At the r²SCAN+rVV10 level, one Y atom on free-standing graphene with a divacancy rebuilt as three pentagons and three heptagons (remark: not checked against measurements; an electronic state is unsure) shows a barrier to pass through the sheet from where it lands of 6.23 eV.